Calculated properties

We ran HSE06 hybrid DFT on TaCo5Zn4 (space group P4/mmm) (using the TaPd5Zn4 cell parameters) and found that its calculated band gap Eg is 0.00 eV. When HfTiS3Se (space group Pm) (+1.5% equibiaxial strain in (100), other strain components zero) is calculated with HSE06+D3, the calculated band gap Eg is 0.97 eV. We ran HSE06 hybrid DFT on silver tetracyanoborate (AgBC4N4) (space group P-43m) (under an applied pressure of 1.5 GPa) and found that its calculated band gap Eg is 5.96 eV. We ran HSE06+D3(BJ) on C28H14Cl2N4 (space group P-1) (+1.5% biaxial strain parallel to (001)) (remark: doubtful: the k-mesh, or the interpolation on it, may be too coarse) and found that its calculated band gap Eg is 0.20 eV. When CdHg3Pb2Si2P8 (space group C2) is calculated with HSEsol, the calculated band gap Eg is 0.00 eV. We ran B1WC on Hg3MgS4 (space group Amm2) and found that its calculated band gap Eg is 1.10 eV. We ran GLLB-SC on cadmium telluride (CdTe) (space group P42/mnm) (applied [001]–[110] shear of +1.12%) and found that its calculated band gap Eg is 1.51 eV. Experimentally, unstrained CdTe (F-43m) has a band gap of 1.5 eV (bulk). When Pb2SeS3 (space group Pmc21) is calculated with HSEsol, the calculated band gap Eg is 0.38 eV. When cubic trivanadium silicide (applied [110]–[001] shear of +2.25%) is calculated with DFT-LDA, the calculated band gap Eg is 0.00 eV. When unstrained V3Si (Pm-3n) is measured, the band gap is 0 eV (a metal, no gap). When CuBC4N4 (space group P-43m) (-1% biaxial strain in the (110) plane) is calculated with HSE06 hybrid DFT, the calculated band gap Eg is 4.80 eV. When Rb3K2AuSb2 (space group R-3m) is calculated with GW (G0W0@HSE06), the calculated band gap Eg is 1.96 eV. We ran EV93 on uranium(IV) silicate (USiO4) (space group I41/amd) (remark: doubtful) and found that its calculated band gap Eg is 0.00 eV. When CsH3Zn2S2O10 (space group C2/m) is calculated with r2SCANh, the calculated band gap Eg is 5.70 eV. We ran HSE06 hybrid DFT on Na2CaHfTe4 (space group P2/m) (-1% biaxial strain in the (010) plane) and found that its calculated band gap Eg is 0.95 eV. We ran HSE06 hybrid DFT on argyrodite Li6PO5Br (+1% biaxial strain parallel to (001)) and found that its calculated band gap Eg is 7.01 eV. When Co5CuIn6 (space group Cmmm) is calculated with HSE06 hybrid DFT, the calculated band gap Eg is 0.00 eV. We ran r2SCAN meta-GGA on Fe4PtNi (space group Cmmm) (-0.8% biaxial strain parallel to (001)) and found that its calculated band gap Eg is 0.00 eV. We ran r2SCAN0+SOC on CuScBrI3 (space group P1) and found that its calculated band gap Eg is 4.35 eV. When MgAgAlSe3 (space group Cm) is calculated with HSE06 hybrid DFT, the calculated band gap Eg is 1.85 eV. We ran HSE06+D3 on CF5NS2 (space group P-1) (under an applied pressure of 6 GPa) and found that its calculated band gap Eg is 4.39 eV. When Ge3Cl8 (space group F-43c) (under an applied pressure of 2 GPa) is calculated with HSE06+D3(BJ), the calculated band gap Eg is 4.89 eV. When Cu4Ge2SeSTe4 (space group Cm) is calculated with MS-B86bl, the calculated band gap Eg is 0.00 eV. We ran r2SCAN+rVV10 on VMo2Se2Te4 (space group P3m1) (using the HfMo2Se2Te4 cell parameters) and found that its calculated band gap Eg is 0.00 eV. We ran r2SCAN meta-GGA on GeBi2Sb2Se7 (space group P-3m1) and found that its calculated band gap Eg is 0.43 eV.